Relaxed structures from a DFT study of interstitial H near the interface of Si3N4 on GaN(1-100)

They can include metastable forms and reference structures, such as a clean host or a free molecule. Learned potentials proposed many of the starting structures, and made any amorphous part.

A periodic cell (Ga80H19N150Si50, charge -1), relaxed in r2SCAN:
299
Lattice="12.7344 0 0 0 10.3688 0 -0.7444 -0.0573 24.4299" pbc="T T T"
Ga 4.682 2.422 0.448
Ga 10.943 2.444 0.54
Ga 7.789 2.59 0.46
N 4.554 4.468 0.515
N 1.413 9.589 0.579
Ga 1.462 2.516 0.696
N 10.828 4.46 0.747
N 1.291 4.559 0.684
N 7.692 4.608 0.694
N 10.837 9.685 0.677
N 4.739 9.692 0.824
Ga 1.269 7.679 0.922
Ga 4.555 7.75 0.939
Ga 10.832 7.721 0.939
Ga 7.713 7.716 0.971
N 7.771 9.652 0.97
N 9.339 1.946 1.531
Ga 12.534 10.323 1.53
N 3.098 1.92 1.587
N 12.54 1.908 1.551
N 6.249 1.982 1.553
Ga 2.951 5.124 1.586
Ga 3.03 10.331 1.641
Ga 9.356 0.01 1.743
Ga 6.103 5.124 1.695
Ga 12.443 5.134 1.708
N 2.91 7.079 1.737
Ga 6.22 0.047 1.795
Ga 9.278 5.133 1.753
N 6.104 7.062 1.832
N 12.414 7.095 1.847
N 9.281 7.072 1.875
Ga 12.522 2.529 3.448
N 2.969 4.502 3.436
N 12.526 9.705 3.416
Ga 3.02 2.548 3.451
Ga 9.339 2.546 3.452
Ga 6.179 2.559 3.453
N 6.128 4.498 3.506
N 9.304 4.486 3.549
N 12.491 4.48 3.514
N 2.978 9.684 3.462
N 9.356 9.704 3.549
Ga 2.935 7.723 3.572
Ga 6.128 7.742 3.626
Ga 12.477 7.751 3.63
N 6.165 9.703 3.578
Ga 9.31 7.745 3.655
N 1.401 1.919 4.367
N 4.592 1.92 4.404
N 7.758 1.922 4.405
N 10.935 1.915 4.392
Ga 1.371 5.127 4.412
Ga 4.534 5.142 4.433
Ga 1.377 10.337 4.381
Ga 4.551 10.34 4.443
Ga 10.963 10.337 4.428
Ga 7.714 5.143 4.469
Ga 10.909 5.131 4.469
N 1.353 7.084 4.478
N 4.522 7.094 4.489
N 7.711 7.093 4.526
N 10.9 7.085 4.532
Ga 7.762 10.345 4.472
Ga 1.387 2.547 6.239
N 1.377 9.688 6.227
Ga 10.935 2.543 6.263
Ga 4.572 2.56 6.262
Ga 7.748 2.556 6.27
N 1.381 4.499 6.259
N 4.552 4.51 6.272
N 7.722 4.503 6.295
N 10.911 4.492 6.3
Ga 1.363 7.731 6.304
Ga 4.539 7.742 6.317
Ga 7.72 7.74 6.344
Ga 10.906 7.73 6.346
N 4.545 9.697 6.268
N 7.752 9.693 6.284
N 10.952 9.686 6.265
N -0.197 1.906 7.19
N 2.976 1.923 7.188
N 6.157 1.93 7.21
N 9.344 1.912 7.197
Ga -0.214 5.124 7.197
Ga 2.964 5.144 7.205
Ga 6.136 5.15 7.222
Ga 9.312 5.132 7.226
N 2.95 7.097 7.223
N 6.125 7.103 7.245
N 9.306 7.084 7.249
N 12.51 7.079 7.221
Ga -0.193 10.323 7.187
Ga 2.95 10.338 7.176
Ga 6.148 10.347 7.165
Ga 9.354 10.329 7.173
Ga -0.19 2.526 9.046
Ga 9.344 2.545 9.048
Ga 2.984 2.576 9.032
N -0.21 4.477 9.039
Ga -0.242 7.717 9.04
Ga 2.951 7.749 9.042
N -0.181 9.671 9.03
N 2.96 9.703 9.015
N 6.151 9.715 8.98
N 9.345 9.672 8.989
Ga 6.162 2.584 9.062
N 2.985 4.524 9.058
N 6.144 4.528 9.066
N 9.292 4.492 9.07
Ga 9.285 7.719 9.076
Ga 6.131 7.762 9.071
Ga 4.565 0.029 9.867
Ga 7.755 -0.023 9.868
Ga 10.911 5.088 9.944
N 10.891 7.04 9.945
Ga 10.937 10.284 9.904
N 1.42 1.902 9.997
N 7.761 1.938 10.002
N 10.948 1.868 9.973
N 4.555 1.986 10.015
Ga 1.378 5.126 9.957
Ga 4.575 5.17 10.012
Ga 7.708 5.151 10.038
N 1.352 7.085 9.95
N 4.533 7.121 9.986
N 7.692 7.1 10.044
Ga 1.397 10.318 9.99
N 7.757 9.684 11.645
N 4.613 9.779 11.649
Ga 1.295 7.736 11.743
N 10.948 9.585 11.695
Ga 1.464 2.525 11.828
Ga 10.973 2.456 11.816
N 10.902 4.4 11.759
N 1.406 4.471 11.792
Ga 10.834 7.644 11.757
Ga 4.488 7.821 11.774
Ga 7.798 2.598 11.85
Ga 4.565 2.675 11.864
N 4.609 4.624 11.893
N 7.657 4.551 11.912
Ga 7.647 7.76 11.888
N 1.432 9.691 11.864
Ga 6.224 0.057 12.538
N -0.301 6.966 12.649
Ga 9.358 10.148 12.614
N 6.174 1.976 12.653
Ga -0.236 4.966 12.698
N 2.852 7.109 12.716
Ga -0.231 10.249 12.743
Ga 3.135 -0.03 12.764
N 9.385 1.734 12.799
N -0.093 1.854 12.756
Ga 9.332 4.963 12.777
Ga 2.942 5.173 12.76
N 9.27 6.946 12.776
N 3.036 1.931 12.995
Ga 6.124 5.306 13.033
N 5.996 7.382 12.95
H 6.167 2.156 13.659
H 11.98 9.902 14.143
Si 2.669 7.995 14.229
N 3.838 9.184 14.166
N 8.972 9.215 14.219
Si -0.3 7.429 14.309
N 9.3 3.89 14.374
N -0.302 4.05 14.351
N 3.159 4.36 14.427
Si 9.282 7.556 14.44
Si 5.453 8.567 14.352
N 6.368 9.985 14.376
Si 9.583 2.2 14.503
Si -0.108 2.387 14.45
Si 2.915 2.668 14.639
N 1.056 8.459 14.636
N 6.023 5.008 15.004
N 10.881 7.525 14.977
N 11.168 1.791 15.14
Si 7.873 10.054 15.181
N 1.401 2.152 15.402
N 0.277 6.3 15.448
H 11.172 0.851 15.52
Si 4.476 4.437 15.521
N 8.43 6.336 15.506
N 8.579 1.244 15.631
N 2.877 7.151 15.693
N 4.279 2.662 15.804
Si 9.178 4.695 15.849
Si -0.36 4.826 15.844
N 5.58 7.59 15.764
Si 6.766 6.318 16.029
H 10.931 7.297 15.962
Si 1.279 7.451 16.098
H 7.33 3.528 16.441
N 10.778 4.85 16.514
N 7.686 9.066 16.552
Si 4.196 7.128 16.686
H 6.712 8.805 16.684
N 2.232 0.123 16.916
N 8.246 3.577 16.888
N 4.263 5.383 16.992
Si 1.612 1.77 17.125
H 1.593 4.854 17.097
N 0.654 4.488 17.225
Si 8.65 1.9 17.287
Si 4.442 2.242 17.453
N 0.817 8.03 17.588
H 9.909 9.784 17.569
N 6.617 6.271 17.905
Si 8.536 9.482 17.943
Si 1.038 9.731 17.853
N 12.049 9.954 17.935
N 4.788 0.603 18.018
N 2.858 2.526 18.134
Si 10.856 5.354 18.113
N 3.834 8.113 18.082
Si 3.438 9.849 18.101
N 5.614 3.298 18.242
Si 5.379 5.105 18.245
N 7.748 0.685 18.311
N 0.253 1.999 18.306
N 10.107 2.132 18.269
N 10.902 7.048 18.287
Si 12.084 8.214 18.458
Si 11.488 1.05 18.698
Si 0.362 3.714 18.719
H 2.33 6.204 18.824
Si 6.217 0.282 19.019
N 9.333 5.145 18.97
N 8.471 8.094 18.962
N 11.579 4.244 19.24
Si 6.872 7.52 19.272
N 2.08 9.881 19.27
Si 9.963 3.534 19.405
Si 9.541 6.853 19.385
Si 3.415 6.995 19.396
N 6.046 9.014 19.404
N 4.744 5.847 19.7
Si 2.807 2.993 19.793
Si 5.801 2.781 19.904
N 1.58 4.197 19.904
H 7.511 4.36 19.881
N -0.159 8.347 20.075
H 5.355 8.943 20.147
N 11.018 0.431 20.335
H 1.889 0.944 20.486
N 6 1.183 20.49
N 4.314 3.284 20.52
Si 1.465 8.888 20.516
N 6.962 3.849 20.577
N 2.806 7.81 20.799
N 9.456 2.84 20.921
N 2.188 1.788 21.002
H 12.061 3.381 20.971
N 9.982 6.888 21.001
N 6.879 7.218 20.992
Si 4.79 4.831 21.124
H 10.675 6.163 21.211
Si 11.855 9.497 21.156
H 7.083 6.271 21.276
Si 10.603 1.688 21.528
N -0.62 2.49 21.451
Si 1.745 5.013 21.465
H 2.988 1.505 21.598
N 0.689 9.825 21.764
Si 8.024 3.238 21.877
N 3.346 5.214 21.882
Si 0.895 2.339 22.189
Si 5.887 1.007 22.28
N 1.153 6.403 22.357
Si 9.788 7.82 22.387
Si 6.943 8.265 22.439
H 11.534 3.888 22.486
Si 2.624 7.455 22.507
N 10.992 9.045 22.531
N 1.202 3.922 22.628
N 8.522 9.029 22.618
N 5.739 9.587 22.647
N 5.581 4.86 22.683
N 8.445 4.612 22.843
N 11.442 4.838 22.838
N 7.112 2.103 22.883
N 2.674 9.187 23.068
N 4.382 1.26 23.221
N 10.147 1.31 23.16
Si 0.312 5.211 23.444
Si 4.075 5.298 23.442
Si 9.838 10.017 23.382
Si 1.196 10.068 23.372
Si 6.995 5.338 23.531
Si 4.176 9.92 23.508
N 1.011 1.386 23.554
Si 9.947 5.153 23.586
N 6.901 7.035 23.643
N 9.902 6.817 23.728
N 3.756 6.938 23.67
H -0.026 6.737 24.116
H 6.979 9.865 24.419

A periodic cell (Ga80H19N150Si50, charge -1), relaxed in r2SCAN:
299
Lattice="12.7344 0 0 0 10.3688 0 -0.7444 -0.0573 24.4299" pbc="T T T"
Ga 10.94 2.441 0.534
Ga 7.792 2.595 0.458
N 4.554 4.498 0.535
Ga 4.65 2.485 0.556
N 1.42 9.592 0.584
Ga 1.452 2.517 0.673
N 1.293 4.563 0.685
N 7.691 4.608 0.698
N 10.841 9.68 0.68
N 10.828 4.459 0.75
N 4.748 9.714 0.798
Ga 1.267 7.681 0.91
Ga 10.836 7.717 0.938
Ga 4.553 7.755 0.938
Ga 7.721 7.717 0.973
N 7.779 9.653 0.973
N 9.335 1.947 1.532
N 6.246 1.978 1.542
Ga 12.539 10.325 1.527
N 3.074 1.926 1.612
N 12.536 1.91 1.55
Ga 2.94 5.143 1.596
Ga 3.023 10.335 1.636
Ga 9.363 0.011 1.746
Ga 6.109 5.144 1.704
Ga 12.444 5.135 1.705
N 2.911 7.095 1.742
Ga 6.226 0.042 1.795
Ga 9.282 5.133 1.754
N 6.107 7.079 1.835
N 12.415 7.095 1.849
N 9.283 7.071 1.878
Ga 12.52 2.532 3.444
N 2.966 4.51 3.444
N 12.527 9.707 3.417
Ga 9.339 2.549 3.452
Ga 3.006 2.557 3.472
Ga 6.18 2.562 3.462
N 6.129 4.501 3.509
N 12.492 4.483 3.514
N 2.982 9.69 3.461
N 9.305 4.488 3.552
Ga 2.936 7.73 3.575
Ga 6.129 7.748 3.632
Ga 12.478 7.754 3.628
N 6.164 9.709 3.578
N 9.358 9.706 3.553
Ga 9.313 7.745 3.656
N 1.393 1.921 4.378
N 4.589 1.927 4.408
N 7.758 1.925 4.407
N 10.934 1.918 4.393
Ga 1.368 5.132 4.417
Ga 4.533 5.147 4.437
Ga 1.377 10.339 4.382
Ga 4.55 10.346 4.444
Ga 10.965 10.34 4.429
Ga 7.717 5.145 4.473
Ga 10.911 5.133 4.47
N 1.353 7.089 4.481
N 4.523 7.099 4.492
N 7.712 7.096 4.528
N 10.902 7.087 4.534
Ga 7.764 10.348 4.473
Ga 1.384 2.551 6.246
N 1.378 9.691 6.228
Ga 10.936 2.545 6.263
Ga 4.573 2.564 6.267
Ga 7.749 2.559 6.273
N 1.38 4.503 6.263
N 4.553 4.514 6.275
N 7.723 4.506 6.298
N 10.912 4.495 6.302
Ga 1.364 7.734 6.306
Ga 4.54 7.746 6.32
Ga 7.722 7.742 6.346
Ga 10.908 7.732 6.347
N 4.546 9.701 6.269
N 7.752 9.695 6.285
N 10.953 9.688 6.266
N -0.199 1.908 7.195
N 2.976 1.926 7.191
N 6.157 1.933 7.213
N 9.345 1.914 7.198
Ga -0.214 5.127 7.2
Ga 2.965 5.148 7.208
Ga 9.314 5.134 7.229
Ga 6.137 5.153 7.225
N 2.951 7.101 7.225
N 6.126 7.106 7.247
N 9.307 7.087 7.249
N 12.511 7.082 7.223
Ga -0.192 10.325 7.189
Ga 2.951 10.342 7.178
Ga 6.148 10.349 7.166
Ga 9.355 10.331 7.174
Ga -0.19 2.528 9.05
Ga 9.346 2.546 9.05
Ga 2.985 2.578 9.035
N -0.209 4.479 9.04
Ga -0.24 7.719 9.042
Ga 2.953 7.751 9.044
N -0.179 9.673 9.03
N 2.961 9.705 9.015
N 6.152 9.718 8.98
N 9.346 9.673 8.988
Ga 6.163 2.586 9.066
N 2.987 4.526 9.059
N 6.145 4.53 9.067
N 9.294 4.494 9.071
Ga 9.287 7.721 9.077
Ga 6.133 7.764 9.073
Ga 4.567 0.031 9.868
Ga 7.757 -0.021 9.869
Ga 10.912 5.089 9.946
N 10.892 7.041 9.943
N 1.353 7.086 9.95
Ga 10.938 10.285 9.905
N 1.421 1.903 9.998
N 7.762 1.94 10.003
N 10.949 1.869 9.975
N 4.557 1.988 10.017
Ga 1.38 5.127 9.96
Ga 4.576 5.172 10.014
Ga 7.71 5.152 10.04
N 4.535 7.123 9.986
N 7.694 7.101 10.043
Ga 1.399 10.319 9.992
N 7.758 9.684 11.643
N 4.616 9.779 11.648
Ga 1.297 7.736 11.744
N 10.951 9.585 11.693
Ga 1.465 2.524 11.832
Ga 10.977 2.456 11.819
N 10.904 4.399 11.758
N 1.408 4.47 11.792
Ga 10.835 7.643 11.757
Ga 4.49 7.822 11.775
Ga 7.801 2.597 11.853
Ga 4.567 2.674 11.868
N 4.611 4.623 11.892
N 7.66 4.55 11.911
Ga 7.65 7.76 11.889
N 1.435 9.691 11.863
Ga 6.227 0.056 12.54
N -0.3 6.965 12.643
Ga 9.361 10.147 12.612
N 6.176 1.975 12.655
Ga -0.233 4.964 12.702
N 2.855 7.108 12.712
Ga -0.228 10.248 12.745
Ga 3.139 -0.031 12.766
N 9.387 1.733 12.794
N -0.09 1.851 12.757
Ga 9.335 4.961 12.779
Ga 2.944 5.172 12.761
N 9.273 6.944 12.774
N 6 7.379 12.946
N 3.037 1.93 12.993
Ga 6.126 5.303 13.034
H 6.17 2.154 13.661
H 11.977 9.896 14.14
Si 2.672 7.993 14.227
N 3.843 9.18 14.162
N 8.976 9.21 14.212
Si -0.297 7.427 14.304
N 9.304 3.887 14.372
N -0.302 4.045 14.351
N 3.162 4.357 14.424
Si 9.285 7.552 14.441
Si 5.457 8.563 14.352
N 6.373 9.981 14.375
Si 9.587 2.196 14.502
Si -0.103 2.384 14.454
Si 2.914 2.667 14.644
N 1.059 8.457 14.628
N 6.026 5.001 14.998
N 10.884 7.521 14.975
N 11.171 1.785 15.136
Si 7.88 10.049 15.179
N 1.403 2.151 15.403
N 0.285 6.293 15.433
H 11.174 0.851 15.529
Si 4.478 4.432 15.52
N 8.432 6.33 15.502
N 8.584 1.239 15.625
N 2.88 7.15 15.689
N 4.275 2.661 15.807
Si 9.184 4.69 15.85
Si -0.354 4.823 15.845
N 5.584 7.584 15.758
Si 6.769 6.31 16.027
H 10.937 7.287 15.959
Si 1.28 7.446 16.093
H 7.333 3.521 16.432
N 10.783 4.847 16.513
N 7.697 9.052 16.544
Si 4.2 7.124 16.682
H 6.725 8.791 16.677
N 2.229 0.116 16.905
N 8.249 3.572 16.882
N 4.268 5.381 16.986
Si 1.615 1.767 17.136
H 1.594 4.87 17.105
N 0.655 4.5 17.23
Si 8.657 1.896 17.282
Si 4.426 2.244 17.461
N 0.806 8.024 17.576
H 9.919 9.77 17.567
Si 1.036 9.725 17.847
N 6.619 6.262 17.904
Si 8.546 9.469 17.937
N 12.048 9.953 17.933
N 4.786 0.598 18.007
N 2.854 2.514 18.149
Si 10.867 5.345 18.115
N 3.846 8.11 18.074
Si 3.433 9.844 18.092
N 5.614 3.295 18.239
Si 5.375 5.098 18.244
N 7.755 0.674 18.293
N 0.244 2.007 18.285
N 10.107 2.127 18.266
N 10.903 7.04 18.285
Si 12.08 8.212 18.454
Si 11.497 1.055 18.696
Si 0.381 3.718 18.727
H 2.333 6.204 18.796
Si 6.221 0.275 18.982
N 9.338 5.135 18.968
N 8.473 8.086 18.964
N 11.585 4.234 19.243
Si 6.872 7.513 19.266
N 2.083 9.851 19.253
Si 9.969 3.526 19.404
Si 9.544 6.842 19.383
Si 3.411 6.989 19.383
N 6.056 9.011 19.386
N 4.744 5.845 19.698
Si 5.798 2.787 19.899
Si 2.772 2.914 19.854
N 1.602 4.218 19.895
H 7.519 4.354 19.875
N -0.163 8.347 20.07
H 5.316 8.933 20.078
N 11.029 0.444 20.339
N 6.026 1.176 20.46
N 4.32 3.274 20.53
Si 1.465 8.883 20.509
H 2.001 0.881 20.613
N 6.967 3.848 20.573
N 2.804 7.799 20.79
N 9.449 2.83 20.917
N 2.123 1.812 20.989
H 12.065 3.338 20.956
N 9.983 6.877 21.002
N 6.871 7.221 20.993
Si 4.777 4.821 21.118
H 10.678 6.154 21.212
Si 11.859 9.501 21.151
H 6.995 6.261 21.279
Si 10.602 1.692 21.543
N -0.648 2.508 21.538
Si 1.747 4.994 21.457
N 0.69 9.802 21.768
Si 8.028 3.237 21.867
N 3.348 5.238 21.887
Si 0.941 2.307 22.145
Si 5.951 0.974 22.207
H 3.621 1.58 22.442
N 1.149 6.388 22.353
Si 9.795 7.815 22.384
Si 6.958 8.249 22.442
H 11.549 3.881 22.476
Si 2.624 7.417 22.489
N 10.989 9.048 22.526
N 1.219 3.905 22.628
N 8.521 9.023 22.618
N 5.584 4.854 22.682
N 5.755 9.598 22.666
N 11.448 4.833 22.846
N 7.107 2.089 22.87
N 8.447 4.599 22.851
N 4.341 1.252 23.111
N 2.667 9.161 23.062
N 10.122 1.306 23.17
Si 0.324 5.184 23.43
Si 4.085 5.306 23.443
Si 9.838 10.011 23.384
Si 1.197 10.068 23.367
Si 6.998 5.33 23.531
Si 4.165 9.86 23.479
N 1.023 1.381 23.556
Si 9.955 5.149 23.585
N 6.9 7.029 23.648
N 9.897 6.814 23.728
N 3.771 6.948 23.668
H -0.001 6.763 24.1
H 6.996 9.868 24.422

A periodic cell (Ga80H19N150Si50, charge +1), relaxed in r2SCAN:
299
Lattice="12.7344 0 0 0 10.3688 0 -0.7444 -0.0573 24.4299" pbc="T T T"
Ga 4.68 2.42 0.452
Ga 10.94 2.44 0.534
Ga 7.786 2.591 0.458
N 4.552 4.465 0.527
N 1.415 9.597 0.6
Ga 1.462 2.517 0.686
N 10.829 4.455 0.749
N 1.294 4.558 0.69
N 7.691 4.605 0.701
N 10.84 9.687 0.69
N 4.731 9.694 0.84
Ga 1.272 7.679 0.918
Ga 10.833 7.721 0.935
Ga 4.553 7.751 0.939
Ga 7.713 7.714 0.968
N 7.767 9.651 0.978
N 9.337 1.947 1.538
Ga 12.533 10.325 1.526
N 3.093 1.921 1.596
N 12.54 1.911 1.556
N 6.247 1.984 1.564
Ga 2.95 5.129 1.584
Ga 3.028 10.331 1.639
Ga 9.352 0.009 1.74
Ga 6.104 5.125 1.693
Ga 9.278 5.134 1.747
Ga 12.442 5.136 1.7
N 2.91 7.081 1.748
Ga 6.217 0.048 1.794
N 6.102 7.062 1.837
N 12.413 7.095 1.848
N 9.281 7.072 1.876
Ga 12.518 2.536 3.443
Ga 9.336 2.553 3.448
N 2.966 4.507 3.439
N 12.524 9.712 3.418
Ga 3.02 2.555 3.45
Ga 6.177 2.566 3.453
N 6.124 4.504 3.509
N 9.303 4.491 3.549
N 12.489 4.486 3.512
N 2.973 9.692 3.466
Ga 2.933 7.729 3.572
Ga 6.126 7.747 3.624
Ga 12.475 7.755 3.624
N 6.162 9.709 3.581
N 9.353 9.71 3.551
Ga 9.309 7.748 3.65
N 1.397 1.926 4.365
N 4.589 1.926 4.405
N 7.756 1.928 4.404
N 10.933 1.921 4.389
Ga 1.368 5.136 4.408
Ga 4.532 5.15 4.432
Ga 1.373 10.342 4.381
Ga 4.548 10.344 4.441
Ga 10.959 10.342 4.425
Ga 7.714 5.15 4.465
Ga 10.907 5.138 4.465
N 1.35 7.093 4.479
N 4.519 7.103 4.49
N 7.709 7.1 4.526
N 10.899 7.093 4.531
Ga 7.759 10.349 4.47
Ga 1.383 2.555 6.235
N 1.372 9.697 6.223
Ga 4.57 2.567 6.26
Ga 7.745 2.563 6.267
Ga 10.931 2.55 6.258
N 1.378 4.507 6.252
N 4.548 4.517 6.268
N 7.719 4.509 6.289
N 10.909 4.499 6.294
Ga 1.36 7.738 6.303
Ga 4.536 7.749 6.318
Ga 7.717 7.746 6.342
Ga 10.903 7.735 6.345
N 4.54 9.704 6.265
N 7.748 9.699 6.281
N 10.949 9.693 6.26
Ga 6.144 -0.017 7.162
N -0.2 1.914 7.182
N 2.971 1.93 7.179
N 6.153 1.937 7.204
N 9.341 1.919 7.189
Ga -0.218 5.132 7.194
Ga 9.309 5.138 7.223
Ga 2.961 5.151 7.203
Ga 6.133 5.157 7.22
N 2.946 7.104 7.219
N 6.122 7.11 7.24
N 9.303 7.09 7.243
N 12.507 7.087 7.216
Ga -0.197 10.329 7.186
Ga 2.946 10.344 7.174
Ga 9.35 10.334 7.171
Ga -0.195 2.533 9.044
Ga 9.341 2.55 9.045
Ga 2.978 2.581 9.028
N -0.213 4.483 9.028
N 2.98 4.529 9.048
Ga -0.246 7.723 9.04
Ga 2.947 7.754 9.042
N -0.185 9.678 9.021
N 2.955 9.709 9.006
N 6.146 9.722 8.972
N 9.34 9.677 8.98
Ga 6.159 2.59 9.062
N 6.14 4.533 9.057
N 9.289 4.497 9.06
Ga 9.281 7.724 9.075
Ga 6.127 7.768 9.071
Ga 4.561 0.031 9.866
Ga 7.752 -0.019 9.867
Ga 10.907 5.093 9.942
N 10.888 7.045 9.935
N 1.347 7.09 9.942
Ga 10.931 10.287 9.903
N 1.415 1.906 9.986
N 7.757 1.943 9.992
N 10.944 1.873 9.962
N 4.55 1.99 10.003
Ga 1.374 5.131 9.956
Ga 4.571 5.174 10.009
Ga 7.705 5.154 10.036
N 4.529 7.125 9.978
N 7.689 7.105 10.033
Ga 1.392 10.321 9.988
N 7.752 9.685 11.635
N 4.609 9.779 11.639
N 10.897 4.401 11.748
Ga 1.291 7.736 11.744
N 10.943 9.586 11.686
Ga 1.454 2.526 11.826
Ga 10.969 2.458 11.816
N 1.402 4.47 11.781
Ga 10.829 7.645 11.756
Ga 4.483 7.822 11.775
Ga 7.794 2.599 11.851
Ga 4.562 2.675 11.863
N 4.603 4.622 11.88
N 7.654 4.551 11.9
Ga 7.645 7.763 11.887
N 1.427 9.693 11.852
Ga 6.221 0.053 12.537
N 6.169 1.974 12.643
N -0.305 6.964 12.636
Ga 9.354 10.148 12.613
N -0.101 1.853 12.745
Ga -0.24 4.965 12.698
N 2.848 7.107 12.705
Ga -0.235 10.248 12.743
N 9.378 1.738 12.784
Ga 9.328 4.965 12.778
Ga 2.937 5.172 12.757
N 9.265 6.947 12.763
Ga 3.132 10.337 12.759
N 5.995 7.375 12.934
N 3.029 1.932 12.975
Ga 6.118 5.304 13.032
H 6.161 2.151 13.65
N 3.833 9.18 14.15
H 11.963 9.896 14.134
Si 2.663 7.992 14.226
N 8.962 9.212 14.208
N -0.311 4.049 14.344
Si -0.304 7.427 14.301
Si -0.114 2.387 14.447
N 9.294 3.891 14.365
N 3.157 4.355 14.415
Si 9.275 7.554 14.436
Si 5.447 8.567 14.351
N 6.363 9.983 14.368
Si 9.575 2.2 14.5
Si 2.909 2.666 14.635
N 1.05 8.459 14.622
N 6.016 5.008 14.989
N 10.876 7.521 14.963
N 11.162 1.787 15.127
Si 7.868 10.053 15.179
N 1.396 2.148 15.391
N 0.275 6.297 15.437
H 11.164 0.854 15.523
Si 4.471 4.435 15.515
N 8.422 6.335 15.492
N 8.572 1.244 15.624
N 2.87 7.152 15.688
N 4.273 2.658 15.798
Si 9.172 4.694 15.845
Si -0.368 4.827 15.841
N 5.571 7.588 15.754
H 10.927 7.297 15.95
Si 6.761 6.321 16.024
Si 1.271 7.452 16.095
H 7.323 3.525 16.429
N 10.771 4.851 16.511
N 7.681 9.062 16.547
Si 4.19 7.126 16.683
H 6.706 8.812 16.685
N 2.224 0.123 16.915
N 8.238 3.576 16.878
N 4.26 5.38 16.985
Si 1.605 1.769 17.122
H 1.585 4.854 17.094
N 0.646 4.488 17.221
Si 8.639 1.899 17.285
Si 4.436 2.24 17.451
N 0.805 8.03 17.583
H 9.9 9.787 17.571
N 6.611 6.272 17.897
Si 8.528 9.481 17.942
Si 1.027 9.731 17.852
N 12.038 9.953 17.941
N 4.778 0.604 18.026
N 2.851 2.529 18.127
Si 10.846 5.351 18.113
N 3.828 8.111 18.079
Si 3.43 9.849 18.101
N 5.607 3.296 18.245
Si 5.376 5.103 18.24
N 7.735 0.683 18.309
N 0.244 1.999 18.303
N 10.094 2.13 18.272
N 10.893 7.045 18.29
Si 12.074 8.212 18.459
Si 11.477 1.051 18.699
Si 0.352 3.714 18.714
H 2.326 6.201 18.831
Si 6.208 0.281 19.025
N 9.322 5.142 18.974
N 8.46 8.094 18.964
N 11.569 4.24 19.242
Si 6.861 7.52 19.273
N 2.07 9.878 19.27
Si 9.952 3.532 19.406
Si 9.531 6.854 19.385
Si 3.413 6.996 19.395
N 6.034 9.012 19.412
N 4.747 5.85 19.698
Si 2.8 2.992 19.787
Si 5.789 2.78 19.908
N 1.57 4.193 19.906
H 7.498 4.361 19.892
N -0.167 8.348 20.078
H 5.329 8.938 20.14
N 11.016 0.439 20.348
H 1.877 0.939 20.465
N 5.994 1.184 20.504
N 4.302 3.286 20.527
Si 1.459 8.885 20.514
N 6.949 3.851 20.588
N 2.804 7.813 20.802
N 9.449 2.838 20.931
N 2.178 1.779 20.991
H 12.065 3.366 20.952
N 9.974 6.893 21.005
N 6.875 7.22 20.999
Si 4.793 4.834 21.122
H 10.681 6.18 21.205
Si 11.852 9.499 21.159
H 7.106 6.277 21.28
Si 10.601 1.694 21.539
N -0.624 2.497 21.475
Si 1.748 5.008 21.46
H 2.981 1.488 21.576
N 0.687 9.817 21.772
Si 8.018 3.238 21.88
N 3.349 5.237 21.879
Si 0.901 2.333 22.186
Si 5.882 1.009 22.29
N 1.148 6.394 22.358
Si 9.785 7.824 22.39
Si 6.937 8.267 22.441
H 11.543 3.886 22.475
Si 2.627 7.44 22.502
N 10.989 9.052 22.54
N 1.225 3.912 22.636
N 8.517 9.033 22.638
N 5.576 4.851 22.694
N 5.733 9.59 22.664
N 7.109 2.103 22.903
N 8.443 4.608 22.853
N 11.449 4.828 22.853
N 2.671 9.177 23.086
N 4.38 1.263 23.249
N 10.149 1.32 23.184
Si 0.323 5.196 23.436
Si 4.072 5.295 23.443
Si 9.836 10.019 23.388
Si 1.197 10.064 23.374
Si 6.991 5.337 23.531
Si 4.169 9.919 23.517
N 1.014 1.383 23.559
Si 9.949 5.152 23.582
N 6.897 7.034 23.648
N 9.903 6.815 23.731
N 3.747 6.93 23.684
H -0.002 6.761 24.11
H 6.971 9.856 24.424
